Computed values

TiSi in Pnma, Ti-rich by 0.2 at.% by r²SCAN + dilute-defect thermodynamics (remark: this method missed its lab check on diffusion in compounds; a lower path may exist; uses lower magnetic states in which it wasn't relaxed) => Arrhenius activation energy of Dc for the Ti antisite-vacancy pair at 300 °C, including defect formation and migration 3.09 eV